r2SCAN+rVV10 gives Si-Ce co-doped m-HfO$_{2}$ (P21/c), 3.12 cat% Si and 3.12 cat% Ce (unstressed, disorder represented by a single Hf$_{30}$SiCeO$_{64}$ quasirandom cell) a mean Bader charge of Si of 3.28 e, a mean Bader charge of Hf of 2.72 e, a mean Bader charge of Ce of 2.41 e and a mean Bader charge of O of -1.36 e.